{"formula": "mitrofanovite Pt₃Te₄", "sg": "R3̄m, No. 166", "xc": "TM", "density of states within about 0.4 eV of the Fermi level [states/eV per atom]": 0.338}
{"formula": "kesterite SnCu₂MgSe₄", "case": "Ga_{Sn}, 1 out of 4", "xc": "DFT (r2SCAN)", "lattice constant a [Å]": 5.709, "lattice constant c [Å]": 11.59, "mean distance from the doped site to its 4 nearest neighbours [Å]": 2.440, "change in volume per atom [%]": -1.607}
{"formula": "Au₂Pd", "sg": "R3̄m, No. 166", "xc": "DFT (r2SCAN)", "volume [Å³/atom]": 16.6}
{"formula": "Co₂Rb₅O₄", "sg": "P1̄, No. 2", "xc": "r²SCAN0", "remark": "doubtful", "calculated widest gap near the Fermi level [eV]": 3.330}
{"formula": "La₂AsSe", "sg": "P4/mmm, No. 123", "xc": "DFT (r2SCAN)", "lattice constant a [Å]": 4.352, "lattice constant c [Å]": 6.136}
{"formula": "LuYCaO₄", "sg": "Cmc2₁, No. 36", "xc": "MACE-MPA-0 (machine-learned potential)", "formation energy [eV/atom]": -3.52}
{"formula": "Zr₂Se₃Te", "sg": "Cm, No. 8", "case": "nanosheet, 2-layer slab", "xc": "DFT (r2SCAN)", "electron affinity [eV]": 5.10}
{"formula": "MoHfGe", "sg": "Pnma, No. 62", "case": "(001) facet, 12.4 Å thin film", "xc": "DFT-LDA", "calculated band gap [eV]": 0.00}
{"formula": "CrZr₂LaN₄", "sg": "P2₁/m, No. 11", "case": "O_{N} (next to 1 Cr), 1 out of 16", "xc": "hybrid DFT (HSE06)", "density of states within about 0.4 eV of the Fermi level [states/eV per atom]": 0.274}
{"formula": "Cr₂PdNiNa₄F₁₄", "sg": "C2/m, No. 12", "xc": "hybrid DFT (HSE06)", "remark": "doubtful: it includes the strain energy of another functional's geometry", "energy of mixing from Na2NiCrF7 and Na2PdCrF7 in the Imma structure [meV/atom]": 36.43}
{"formula": "Mn5Si3-type Nb₅Si₃", "case": "Cu_{Si}, 1 out of 12", "xc": "r²SCAN+rVV10", "density of states within about 0.4 eV of the Fermi level [states/eV per atom]": 0.607}
{"formula": "CaAg2GeS4", "sg": "I222", "xc": "MS2", "calculated band gap [eV]": 0.54}
{"formula": "PdZr₂H₂", "sg": "I4/mmm, No. 139", "case": "(100) facet, 6.3 Å thin film", "xc": "hybrid DFT (HSE06)", "calculated band gap [eV]": 0.00}
{"formula": "RuCa₂Si₂", "sg": "C2/m, No. 12", "case": "(010) facet, 8.5 Å thin film", "xc": "hybrid DFT (HSE06)", "remark": "doubtful: it includes the strain energy of another functional's geometry", "surface energy [J/m2]": 1.25}
{"formula": "SrHOBr", "sg": "C2/m", "case": "(010) surface, 8.5 Å film", "xc": "hybrid DFT (HSE06)", "ionization energy [eV]": 6.89}
{"formula": "Al₄InP₄As", "sg": "R3m, No. 160", "case": "(112̄0) facet, 4.0 Å thin film", "xc": "HISS", "electron affinity [eV]": 3.47}
{"formula": "ZnSrO₂", "sg": "Pnma, No. 62", "case": "(010) facet, 8.3 Å thin film", "xc": "HSE12", "electron affinity [eV]": 1.89}
{"formula": "BiGaO3", "sg": "P-1", "xc": "DFT (r2SCAN)", "lattice constant a [Å]": 5.128, "lattice constant b [Å]": 5.128, "lattice constant c [Å]": 7.416}
{"formula": "Sc2SnN", "case": "(11-20) film, about 10 Å thick (on the ordered crystal's own axes), with Y for the outermost Sc", "xc": "hybrid DFT (HSE06)", "work function [eV]": 2.78}
{"formula": "CsHO", "sg": "Pnma", "case": "(100) surface, 8.8 Å film", "xc": "r²SCAN+rVV10", "surface energy [J/m2]": 0.35}
{"formula": "Ga₃CuSc₂", "sg": "P3m1, No. 156", "xc": "DFT (r2SCAN)", "lattice constant a [Å]": 4.216, "lattice constant c [Å]": 6.697, "density [g/cm³]": 5.841, "mean distance to the nearest neighbour [Å]": 2.597, "shortest distance between two atoms [Å]": 2.481}
{"formula": "IrZrBa", "sg": "P4/nmm, No. 129", "case": "(100) facet, 7.0 Å thin film", "xc": "DFT (PBEsol)", "work function [eV]": 2.88}
{"formula": "NaMg2AlSe3S", "sg": "Cm", "xc": "hybrid DFT (HSE06)", "energy of mixing from NaMg2AlS4 and NaMg2AlSe4 in the I-42m structure [meV/atom]": 2.529}
{"formula": "VMoC", "sg": "P3m1", "xc": "BEEF-vdW", "density of states within about 0.2 eV of the Fermi level [states/eV per atom]": 0.501, "mean Fermi velocity [10⁵ m/s]": 4.542}
{"formula": "delafossite GaCuO₂", "sg": "R3̄m, No. 166", "case": "Mn_{Cu}, x_Mn = 14.3%", "xc": "DFT-LDA", "net spin moment of the cell [μB]": 4.074, "largest spin moment on one atom [μB]": 4.110}
{"formula": "PaCl₄", "sg": "I4₁/amd, No. 141", "case": "(001) facet, 11.2 Å thin film", "xc": "hybrid DFT (HSE06)", "ionization energy [eV]": 6.09}
{"formula": "Pd₅ScTe", "sg": "P4/mmm, No. 123", "case": "S_{Te}, 1 out of 4", "xc": "hybrid DFT (HSE06)", "substitution energy [eV]": 0.66}
{"formula": "CdMgSTe", "sg": "R3m, No. 160", "case": "(112̄0) facet, 4.3 Å thin film", "xc": "HISS+SOC", "ionization energy [eV]": 6.66}
{"formula": "Ta₂O₅", "sg": "Cmmm, No. 65", "case": "Rh_{Ta}, 1 out of 12", "xc": "DFT (PBEsol)", "substitution energy [eV]": 8.99}
{"formula": "L12 Al₃Nb", "xc": "hybrid DFT (HSE06)", "density of states within about 0.4 eV of the Fermi level [states/eV per atom]": 0.396}
{"formula": "Al₄Pt₇Pd₅", "sg": "Amm2, No. 38", "xc": "PET-OMat-S (machine-learned potential)", "formation energy [eV/atom]": -0.69}
{"formula": "AlB2-type HfB₂", "sg": "P6/mmm, No. 191", "case": "Rh_{Hf}, 1 out of 8", "xc": "r²SCAN+rVV10", "density of states within about 0.4 eV of the Fermi level [states/eV per atom]": 0.197}